Computed values

Q: What does binary-encounter-Bethe (BEB) theory on G0W0 levels//ωB97X-D3(BJ) give for gaseous Se(NH2) (name: amidoselenium) (remark: not checked against measurements)?
A: The total electron ionization cross section at 10 eV is 0.387 Å², the total electron ionization cross section at 12 eV is 1.12 Å², the total electron ionization cross section at 15 eV is 2.23 Å², the total electron ionization cross section at 20 eV is 3.85 Å², the total electron ionization cross section at 30 eV is 5.94 Å² and the total electron ionization cross section at 50 eV is 7.36 Å².

Q: What does r2SCAN molecular dynamics give for one impact of a neutral 50 eV Ar atom on (101)-oriented α-cristobalite SiO2 with surface fluorine at an areal density of 4.9 × 10¹⁴ cm⁻² (incident at 90° to the surface plane, undeflected path 0.67 Å from F and 1.21 Å from Si, respectively 0.9 Å above and 0.6 Å below the highest host atom, depth positive below that atom, target temperature 0 K) (remark: one trajectory, not a mean)?
A: The projectile depth after 26.6 fs is -0.93 Å, the projectile depth after 33.4 fs is -0.47 Å, the projectile depth after 66.1 fs is -0.22 Å, the projectile depth after 112.8 fs is -1.47 Å, the projectile depth after 132.6 fs is -2.15 Å and the projectile depth after 169.2 fs is -3.47 Å.

Task: estimate the ωB97M-V/C-PCM//B3LYP-D4 result for the oxidation of the Si-Si bond in the Si(OH)3-Si(OH)3 cluster (a model for silicon) by H2O2 in aqueous medium (stepwise oxidative pathway, 1 M etchant, 3 added explicit waters) (remark: this method missed its lab check; in ωB97M-V/SMD it lies below a neighboring minimum, so is no barrier from that side).
Answer: ΔG at 25 °C from the separated reactants to the first transition state (Si–O bond formation with hydrogen transfer) 75.0 kJ/mol

Q: What does r2SCAN give for N on O's site in anatase TiO2 [I41/amd] (net spin 0 μB at charge +7 and 1 μB at charge +6) (remark: it has rearranged away from the named sites; the same atoms are lower as another defect; one charge is never the lowest (negative U); an unsure charge correction; this method missed its lab check)?
A: The ε(+7/+6) − Ev is 1.04 eV and the Ec − ε(+7/+6) is 1.49 eV.

Task: estimate the ωB97M-V//r2SCAN+rVV10 result for Hf(NEtMe)4 adsorbed on chlorinated monoclinic HfO2(-111), with 2.3 terminal Cl and 6.9 bridging Cl per nm² (coverage 0.76 × 10¹⁴ cm⁻², molecular state) (remark: not checked against measurements).
Answer: ΔE_ads (negative means binding) -1.01 eV

Q: What does r2SCAN give for an H atom (of a hydroxyl; nearest O at 0.981 and 1.89 Å; its O has Ga at 2.03 Å (which has 4 O), Ga at 2.10 Å (5 O), Zn at 2.36 Å (5 O)) at interstitial H (charge +1; as a hydroxyl; nearest metals Ga at 2.4 Å, Ga at 2.4 Å, Ga at 2.5 Å, Ga at 2.9 Å and Zn at 3.1 Å) in amorphous gallium-zinc oxide (5:1 Ga:Zn) (remark: such values missed their lab check, which had only other elements; a learned potential made the glass)?
A: The C_Q (e²qQ/h) of ²H is 0.247 MHz and the asymmetry parameter of the nuclear quadrupole interaction is 0.11.

Task: estimate the PBEsol result for Ag migration by the vacancy mechanism in Ni [Fm-3m] (path: the lowest for long-range travel, on Ni's site, paired with a vacancy of Ni).
Answer: migration energy 1.25 eV

Task: estimate the HSE06 result for K_Al in w-aluminium nitride (net magnetization 1 μB (q = +1), 0 μB (q = 0)) (remark: the spin is unsure; may be a broken-symmetry spin state).
Answer: ε(+1/0) − Ev 1.16 eV and Ec − ε(+1/0) 4.44 eV